Calculated properties

Task: estimate the DFT (r2SCAN) result for Mg2TaRu (space group P4/nmm).
Answer: Wulff-averaged surface energy 1.24 J/m^2, Wulff area fraction of the main facet family 51 %, equilibrium crystal shape (ECS) flatness 2.22, equilibrium crystal shape (ECS) elongation 1, Wadell sphericity of the Wulff polyhedron 0.81 and nanoparticle formation energy (size 5 nm) -0.055 eV atom⁻¹

Q: What does r2SCAN+rVV10 give for the (20-21) surface of BiTe2 (space group P-3m1) (remark: perhaps lowered by a distortion)?
A: The surface energy γ is 0.27 J/m^2.

Q: What does DFT (r2SCAN) give for Ac4Be3O9 (space group Aem2)?
A: The crystallographic density D_x is 7.99 g/cc and the cohesive energy per atom is 6.53 eV atom⁻¹.

Q: What does DFT (r2SCAN) give for K5Na24 (space group Cmmm)?
A: The calculated bandgap energy is 0.00 eV.

Task: estimate the r2SCAN+rVV10 result for YPS (space group P2/c).
Answer: magnetization M 0.00 Bohr magnetons per atom

Task: estimate the r2SCAN+rVV10 result for Cs2CuNbTe4 (space group Fddd).
Answer: calculated min. direct gap 1.31 eV

Task: estimate the DFT (r2SCAN) result for the tricopper phosphide (100) surface (space group I-43d).
Answer: surface energy γ 0.97 J/m^2

Q: What does DFT (r2SCAN) give for Bi24O37 (space group P1)?
A: The average volume per atom is 17.1 Å³/atom.

Task: estimate the DFT (r2SCAN) result for Mn4GeAs3 (space group Pm-3m).
Answer: average volume per atom 17.6 Å³/atom

Task: estimate the hybrid DFT (HSE06) result for TlAuS2 (space group P4bm).
Answer: calculated bandgap energy 0.84 eV

Task: estimate the r2SCAN+U result for PbV2O7 (space group P63/m).
Answer: crystallographic density D_x 3.96 g/cc and energy above the lowest-energy combination of other phases 32 meV/atom

Q: What does r2SCAN+rVV10 give for ordered MgTe0.25Se0.75 (space group P4/nmm)?
A: The calculated bandgap energy is 1.65 eV.

Task: estimate the DFT (r2SCAN) result for La3GaOS5 (space group Pnma).
Answer: bulk elastic modulus 76 GPa

Task: estimate the hybrid DFT (HSE06) result for LiTaO2 (space group P63/mmc).
Answer: calculated min. direct gap 2.71 eV and calculated band gap including spin-orbit coupling 2.47 eV

Q: What does DFT (r2SCAN) give for the (10-11) surface of K2F (space group P63/mmc)?
A: The workfunction is 2.25 eV.

Q: What does r2SCAN+rVV10 give for Hf8Si7Se9 (space group P-4m2)?
A: The bulk elastic modulus is 111 GPa.